At the DFT (r2SCAN) level, a Ge dangling bond (backed by two O and one Ge) near the interface of GeO2 on Ge(001) (model 2) (1.1 Å into the amorphous GeO2 from interface 1, total charge 0, reaction: Ge-H + H′2 → Ge-H′ + HH′) (remark: one path at one site in one model; not checked against measurements) shows a forward barrier of 2.72 eV, a reverse barrier of 2.25 eV and a reaction energy (final less initial state) of 0.47 eV. At the DFT (r2SCAN) level, a regular Si-O bond near the interface of SiO2-covered Si0.75Ge0.25(001) strained to the Si lattice constant (0.8 Å into the amorphous SiO2 from interface 1, total charge 0, reaction: Si-O + HF → Si-F + H-O) (remark: one path at one site in one model; not checked against measurements) shows a forward barrier of 1.71 eV, a reverse barrier of 0.38 eV and a reaction energy (final less initial state) of 1.33 eV. At the r2SCAN+rVV10 level, an ordinary Si-Si bond near the interface between SiO2 and Si(001) (model 2) (1.9 Å into the Si from interface 1, total charge 0, reaction: Si-Si + HCl → Si-Cl + H-Si) (remark: one path at one site in one model; not checked against measurements) shows a forward barrier of 0.80 eV, a reverse barrier of 1.33 eV and a reaction energy (final less initial state) of -0.53 eV. At the DFT (r2SCAN) level, silicon dangling bond with two Si neighbors and one O neighbor, near the interface between Si(001) and Al2O3 (0.6 Å into the Si from interface 2, the lower (001) face of Si against Al2O3, total charge 0, reaction: Si• + HF → Si-F + H) (remark: one path at one site in one model; the released atom ends up bonded, not free; an end point may not be fully relaxed; more than one step, with one saddle converged; the path dips below its start; not checked against measurements) shows a forward barrier of 1.07 eV. At the RPBE level, an interfacial Ge dangling bond (Si₂Ge back-bonds) at SiO2 on unstrained Si0.5Ge0.5(001) (0.5 Å into the Si0.5Ge0.5 from interface 2, total charge 0, reaction: Ge-H + HF → Ge-F + H2) (remark: one path at one site in one model; not checked against measurements) shows a forward barrier of 1.24 eV. According to RPBE, a Si DB backed by three C atoms near the interface of SiO2 with the polar faces of 4H-SiC, interface model 3 (0.6 Å into the 4H-SiC from interface 1, the Si face, (0001), of 4H-SiC against SiO2, total charge 0, reaction: Si• + NH3 → Si-NH2 + H) (remark: one path at one site in one model; the bonds that change differ from those named; the released atom ends up bonded, not free; not checked against measurements) has a forward barrier of 0.72 eV, a reverse barrier of 1.42 eV and a reaction energy (final less initial state) of -0.70 eV. According to HISS, a near-interface Ga dangling bond with three N back-bonds at SiO2 on both polar faces of Al0.25Ga0.75N (0.6 Å into the Al0.25Ga0.75N from interface 1, the metal face, (0001), of Al0.25Ga0.75N against SiO2, total charge 0, reaction: among the atoms of Ga-H + HF, a step that breaks Ga-H and O-H and forms Al-F, Ga-O, Ga-O and H-H) (remark: one path at one site in one model; a more direct path may be much lower; may include a change elsewhere in the stack; more than one step, with one saddle converged; not checked against measurements) has a forward barrier of 0.96 eV and a reverse barrier of 0.20 eV. According to LC-ωPBE, a Ge dangling bond back-bonded to three Ge atoms near the SiO2/Ge(001) interface (1.1 Å into the Ge from interface 2, total charge 0, reaction: Ge• + H2O → Ge-OH + H) (remark: one path at one site in one model; the released atom ends up bonded, not free; a higher saddle may be missing; not checked against measurements) has a forward barrier of 1.74 eV and a reverse barrier of 0.76 eV. According to RPBE, a three-Ga-backed N dangling-bond trap near SiO2 on polar-face GaN (0.9 Å into the GaN from interface 2, the N face, (000-1), of GaN against SiO2, total charge 0, reaction: N-H → bare N + H on a nearby anion) (remark: one path at one site in one model; not checked against measurements) has a forward barrier of 1.02 eV.